With r²SCAN, we obtain for an O atom (bonded to 2 In, 1 Ga and 1 Zn; 3.86 Å from the defect) at interstitial H (charge +1; as a hydroxyl; nearest metals Ga at 2.3 Å, In at 2.6 Å, Ga at 2.6 Å, Zn at 2.7 Å and Ga at 2.9 Å) in am-InGaZnO4 (remark: such values missed their lab check; a learned potential made the glass) a ¹⁷O NMR quadrupolar coupling parameter C_Q of -2.41 MHz and an electric field gradient asymmetry parameter of 0.56.